First-principles data

With TPSS, we obtain for Hf2WAu (P4/mmm) a density of states within about 0.2 eV of the Fermi level of 0.761 states/eV per atom and a mean Fermi velocity of 4.315 10⁵ m/s.
Calculations on MnGaSn (I4mm) (on the lattice of MnAlSn) with r2SCAN (remark: without LO-TO splitting) yield a highest zone-center phonon frequency of 260 cm⁻¹.